Calculated properties

## Y8SnSb5 (space group I-4)
r2SCAN+rVV10 results
volume per atom: 28 A^3/atom

## La8PdAg2 (space group C2/m)
DFT (r2SCAN) results
volume per atom: 31 A^3/atom

## Ba2CmReO6 (space group Fm-3m)
DFT (r2SCAN) results
volume per atom: 15 A^3/atom

## Ca2PtZn6 (space group P-3m1)
DFT (r2SCAN) results
volume per atom: 18 A^3/atom

## FeZr4Se8 (space group C2/m)
DFT (r2SCAN) results
volume per atom: 23 A^3/atom

## CsK2As (space group Fm-3m)
r2SCAN+rVV10 results
volume per atom: 34 A^3/atom

## Rb4AgAuSb2 (space group C2/m)
r2SCAN+rVV10 results
volume per atom: 37 A^3/atom

## CaNiPuS3 (space group Cmcm)
DFT (r2SCAN) results
volume per atom: 20 A^3/atom

## Ta2NiSi (space group Amm2)
DFT (r2SCAN) results
volume per atom: 15 A^3/atom

## NbIBrCl2 (space group Immm)
r2SCAN+rVV10 results
volume per atom: 29 A^3/atom

## La4Pt2In (space group Pbam)
DFT (r2SCAN) results
volume per atom: 29 A^3/atom

## Nb4AlC2 (space group Cmcm)
DFT (r2SCAN) results
volume per atom: 14 A^3/atom

## CsRbTlSb (space group Imm2)
r2SCAN+rVV10 results
volume per atom: 42 A^3/atom

## CdAl2GeO6 (space group C2/c)
DFT (r2SCAN) results
volume per atom: 12 A^3/atom

## Mg2Cu5Ga4 (space group Fmmm)
DFT (r2SCAN) results
volume per atom: 16 A^3/atom

## Pr3CoGe2 (space group Pnma)
DFT (r2SCAN) results
volume per atom: 25 A^3/atom

## Sr8Ga2O (space group C2/m)
r2SCAN+rVV10 results
volume per atom: 39 A^3/atom

## Rb2AuBr5 (space group I4mm)
r2SCAN+rVV10 results
volume per atom: 34 A^3/atom

## Zn3NF3 (space group Pm-3m)
DFT (r2SCAN) results
volume per atom: 11 A^3/atom

## RbNaIn2I8 (space group P-3)
r2SCAN+rVV10 results
volume per atom: 43 A^3/atom

## Ba2Ag4SnGe3 (space group P-4m2)
DFT (r2SCAN) results
volume per atom: 24 A^3/atom

## Cs3ScSe3 (space group C2/m)
r2SCAN+rVV10 results
volume per atom: 41 A^3/atom

## Mg4RuIrGe2 (space group P-6m2)
DFT (r2SCAN) results
volume per atom: 17 A^3/atom

## C16H32In2N4 (space group P-1)
r2SCAN+rVV10 results
volume per atom: 9 A^3/atom